Simulation summary

compound  symmetry  method  result  expt.
La3Ge  Pm-3m  PBE  ρ_calc 6.91 g/cm^3; energy above the convex hull of competing phases 97 meV per atom; cohesive energy per atom 4.49 eV per atom; DOS at E_F 1.37 per eV per atom  -
defect chalcopyrite mercury gallium selenide  -  r2SCAN  ρ_calc 5.95 g/cm^3; energy above the convex hull of competing phases -31 meV per atom; cohesive energy per atom 2.93 eV per atom  density 6.18 g/cm³ (defect chalcopyrite)
monoclinic NbMoO5Br  P2_1  r2SCAN+rVV10  ρ_calc 4.35 g/cm^3; cohesive energy per atom 5.79 eV per atom  -
orthorhombic Sc2MgZrAs4  Cmmm  r2SCAN  ρ_calc 5.07 g/cm^3; energy above the convex hull of competing phases 26 meV per atom; cohesive energy per atom 4.65 eV per atom; DOS at E_F 0.12 per eV per atom  -
monoclinic Te2I (ditellurium iodide)  P2_1/m  r2SCAN+rVV10  ρ_calc 5.76 g/cm^3; cohesive energy per atom 2.16 eV per atom; DOS at E_F 0.157 per eV per atom  Te2I (orthorhombic, Pnma): density 5.88 g/cm³
cubic rubidium hexabromotellurate  -  r2SCAN+rVV10  ρ_calc 4.22 g/cm^3; energy above the convex hull of competing phases -82 meV per atom; cohesive energy per atom 2.64 eV per atom  -
orthorhombic Cu2Zn4Si2O9  Cmc2_1  r2SCAN  ρ_calc 4.43 g/cm^3; energy above the convex hull of competing phases 56 meV per atom; cohesive energy per atom 4.76 eV per atom  -
tetragonal LaScSi  I4/mmm  r2SCAN  ρ_calc 4.56 g/cm^3; energy above the convex hull of competing phases -27 meV per atom; cohesive energy per atom 4.91 eV per atom; DOS at E_F 0.55 per eV per atom  -
löllingite-type ruthenium diarsenide  -  r2SCAN+rVV10  ρ_calc 8.31 g/cm^3; energy above the convex hull of competing phases -143 meV per atom; cohesive energy per atom 4.74 eV per atom  density 8.25 g/cm³ (anduoite (marcasite type))
orthorhombic BaTh3Ir4  Pmmn  PBE  ρ_calc 13.31 g/cm^3; energy above the convex hull of competing phases 42 meV per atom; cohesive energy per atom 7.02 eV per atom; DOS at E_F 0.54 per eV per atom  -
monoclinic Cd3O2Cl2  P2_1/c  r2SCAN+rVV10  ρ_calc 5.38 g/cm^3; energy above the convex hull of competing phases 78 meV per atom; cohesive energy per atom 3.04 eV per atom  -
cubic Pr6Pd13Zn4  Im-3m  r2SCAN  ρ_calc 9.19 g/cm^3; energy above the convex hull of competing phases -45 meV per atom; DOS at E_F 0.35 per eV per atom  -